Calculated properties

- orthorhombic AlFe$_{2}$MnNb$_{2}$ (space group Cmcm, orthorhombic): PBEsol alloy formation enthalpy from the P63/mmc parent compounds Nb$_{2}$Mn$_{3}$Al and Nb$_{2}$Fe$_{3}$Al -3.883 meV atom⁻¹, isotropic Poisson ratio (VRH) 0.284, longitudinal wave velocity of the polycrystalline aggregate 6.702 km s⁻¹, polycrystalline transverse sound velocity 3.680 km s⁻¹, Debye temperature Θ$_{D}$ from the average sound velocity 515.4 K